At the r2SCAN+rVV10 level, C12H20N2O2S (space group P21) shows a nearest neighbours (H–N) of 1.02 Å, a nearest neighbours (C–H) of 1.09 Å, a nearest neighbours (C–N) of 1.18 Å, a nearest neighbours (C–O) of 1.23 Å and a nearest neighbours (C–S) of 1.59 Å.
At the DFT-r2SCAN level, Y2Zn3Sn (space group Fmmm, No. 69) shows a nearest neighbours (Zn–Zn) of 2.48 Å, a nearest neighbours (Zn–Sn) of 2.67 Å, a nearest neighbours (Y–Zn) of 3.07 Å and a nearest neighbours (Y–Sn) of 3.18 Å.
According to DFT-r2SCAN, ZnAl (space group R-3m, No. 166) has a nearest neighbours (Zn–Al) of 2.75 Å.
According to DFT-r2SCAN, Pd3PtAg4 (space group Immm) has a nearest neighbours (Ag–Ag) of 2.76 Å, a nearest neighbours (Pd–Ag) of 2.76 Å and a nearest neighbours (Pd–Pt) of 2.76 Å.
According to DFT-r2SCAN, SrAg3In (space group Imma, No. 74) has a nearest neighbours (Ag–Ag) of 2.71 Å, a nearest neighbours (Ag–In) of 2.84 Å and a nearest neighbours (Sr–Ag) of 3.33 Å.
According to r2SCAN+rVV10, BiIn2Se4I (space group Pnma, No. 62) has a nearest neighbours (In–Se) of 2.61 Å, a nearest neighbours (Bi–Se) of 2.72 Å and a nearest neighbours (In–I) of 2.73 Å.
According to DFT-r2SCAN, Na2NpTaN4 (space group P2/m) has a nearest neighbours (Ta–N) of 2.07 Å, a nearest neighbours (Np–N) of 2.19 Å and a nearest neighbours (Na–N) of 2.54 Å.
At the r2SCAN+U level, BaSrCoO4 (space group P21/m, No. 11) shows a nearest neighbours (Co–O) of 1.78 Å, a nearest neighbours (Sr–O) of 2.50 Å and a nearest neighbours (Ba–O) of 2.69 Å.
At the DFT-r2SCAN level, K3PtO2 (space group Pnnm, No. 58) shows a nearest neighbours (Pt–O) of 1.94 Å and a nearest neighbours (K–O) of 2.57 Å.
At the DFT-r2SCAN level, VWMo2 (space group P4/mmm) shows a nearest neighbours (V–Mo) of 2.68 Å and a nearest neighbours (W–Mo) of 2.71 Å.
At the DFT-r2SCAN level, La2Zn5Sn (space group Cmcm) shows a nearest neighbours (Zn–Zn) of 2.56 Å, a nearest neighbours (Zn–Sn) of 2.68 Å and a nearest neighbours (La–Zn) of 3.16 Å.
According to DFT-r2SCAN, Cs2NaRhH6 (space group P-3m1, No. 164) has a nearest neighbours (Rh–H) of 1.68 Å, a nearest neighbours (Na–H) of 2.30 Å and a nearest neighbours (Cs–H) of 3.10 Å.